Simulation summary

- PdSe$_2$O$_5$ (C2/c), antimony dopant on a selenium site, 1 out of 8: MS1 net spin magnetization integrated over the cell 1 Bohr magnetons, largest single-site spin moment (m$_{max}$) 0.307 Bohr magnetons
- Zr$_3$Ta$_2$AlC$_2$ (P3m1), cadmium dopant on an aluminum site, 1 out of 4: HISS average DOS within approximately ±0.4 eV of the Fermi level 0.482 states/eV per atom
- FrCrSe2 (R3m), As substituting for Se (site 1 of 2), 1 in 14: MN12-SX (remark: doubtful) theoretical largest E$_g$ near the Fermi energy 0.694 eV, theoretical energy gap between occupied and unoccupied states 0.694 eV, net spin magnetization integrated over the cell 20 Bohr magnetons, largest single-site spin moment (m$_{max}$) 3.457 Bohr magnetons
- BeP2 (C2/c): r2SCAN-L (remark: doubtful: it includes the strain energy of another functional's geometry) ΔH$_f$ -0.38 eV per atom
- Cu$_{11}$In$_9$ (P2/m), lead dopant on an indium site (site 1 of 5), 1 out of 18: vdW-DF2 (remark: doubtful: it includes the strain energy of another functional's geometry) ΔE$_{sub}$ 0.40 eV
- CrIrAl$_2$ (110) surface (Fm$\bar{3}$m), slab thickness = 6.4 Å: DFT-LDA (remark: doubtful) spin polarization near the Fermi level 13.89 %
- Ni$_3$In (Pm$\bar{3}$m), manganese dopant on an indium site, 1 out of 8: rev-vdW-DF2+SOC average DOS within approximately ±0.4 eV of the Fermi level 1.164 states/eV per atom, net spin magnetization integrated over the cell 7.744 Bohr magnetons, largest single-site spin moment (m$_{max}$) 2.777 Bohr magnetons, largest single-atom μ$_{orb}$ (magnitude) 0.021 Bohr magnetons
- HfTaNb2C4 (R3m), (11-20) surface, 6.3 Å film: r2SCAN meta-GGA workfunction 3.87 eV
- Hf$_3$ZrCN$_3$ (Pm$\bar{3}$m), oxygen dopant on a nitrogen site, 1 out of 12: MS-B86bl ΔE$_{sub}$ -1.32 eV
- Hg$_2$As$_3$Br (110) surface (C2/c), slab thickness = 12.1 Å: HSE06 hybrid DFT theoretical smallest valence-to-conduction band gap at the same k-point 1.759 eV
- MgZrIrAl (110) surface (F$\bar{4}$3m), slab thickness = 9.0 Å: vdW-DF-cx workfunction 3.16 eV
- V$_4$N$_3$ (I4/mmm): r2SCAN meta-GGA mean atomic volume 9.4 Å3/atom